At the r2SCAN+rVV10 level, the (100) surface of BiSn3Se6 (P21/m) (ending in Sn over Se and SnSe) shows a vertical relaxation of surface tin (negative towards the centre of the slab) of -0.22 angstrom.

At the r2SCAN meta-GGA level, a (0 0 1) slab of LuFe2Si2 (I4/mmm) (a half-occupied layer of Lu termination above Si) shows a vertical relaxation of surface lutetium (negative towards the centre of the slab) of -0.30 angstrom.

At the r2SCAN+U level, a (1 -1 1) slab of Ba2NdMoO6 (P-1) (O termination above O and O) shows a vertical relaxation of surface oxygen (negative towards the centre of the slab) of -0.45 angstrom.

At the r2SCAN meta-GGA level, a (1 0 1) slab of SrAu4Cd2 (I4/mmm) (2 Au termination above Cd) shows a vertical relaxation of surface gold (negative towards the centre of the slab) of -0.15 angstrom.

According to r2SCAN meta-GGA, a (10-12) slab of Sr3HfTi2O9 (P-3m1) (a half-occupied layer of O termination above Sr3HfTi2O3) has a vertical relaxation of surface oxygen (negative towards the centre of the slab) of -0.41 angstrom.

According to r2SCAN+rVV10, a (1 0 1) slab of ScSbTe3 (Pnma) (Sb termination above a half-occupied layer of Te and Te) has a vertical relaxation of surface antimony (negative towards the centre of the slab) of -0.26 angstrom.

According to r2SCAN meta-GGA, the (001) surface of orthorhombic BaF2 (Pnma) (ending in F over Ba) has a vertical relaxation of surface fluorine (negative towards the centre of the slab) of -0.17 angstrom.

According to r2SCAN meta-GGA, a (10-12) slab of CaZrTeO6 (P-31c) (O termination above O, O and O) has a vertical relaxation of surface oxygen (negative towards the centre of the slab) of -0.05 angstrom.

According to r2SCAN+U, the (110) surface of NiSb2O4 (P42/mbc) (ending in O over Sb and O) has a vertical relaxation of surface oxygen (negative towards the centre of the slab) of -0.01 angstrom.

At the r2SCAN meta-GGA level, a (2-1-14) slab of MgInGaF6 (P312) (MgInGaF6 termination above MgInGaF6) shows a vertical relaxation of surface indium (negative towards the centre of the slab) of -0.31 angstrom, a vertical relaxation of surface gallium (negative towards the centre of the slab) of -0.43 angstrom and a vertical relaxation of surface magnesium (negative towards the centre of the slab) of -0.57 angstrom.

According to r2SCAN meta-GGA, the (100) surface of ErPtBi (F-43m) (ending in half a plane of Pt over ErBi) has a vertical relaxation of surface platinum (negative towards the centre of the slab) of -0.52 angstrom.

At the r2SCAN meta-GGA level, a (0 0 1) slab of SrTi(PO4)2 (C2/m) (a half-occupied layer of Sr termination above O) shows a vertical relaxation of surface strontium (negative towards the centre of the slab) of -0.34 angstrom.